DFT-PBEsol gives Al4Ni3Y (space group Im-3m) (remark: doubtful: the cell and its end members may not have kept one structure) an energy of mixing from YAl and NiAl in the Pm-3m structure of 541.0 meV/atom.